1. Zn2Au3Nb (space group P4/mmm, no. 123): r2SCAN meta-GGA interband ε2 (0.5 eV) 94, interband ε2 (0.75 eV) 65, interband ε2 (1 eV) 39, interband ε2 (1.25 eV) 22, interband ε2 (1.5 eV) 12, interband ε2 (2 eV) 14
2. Pt3Sr2Si5 (space group Ibam, no. 72): r2SCAN meta-GGA interband ε2 (3 eV) 11, interband ε2 (5 eV) 8.2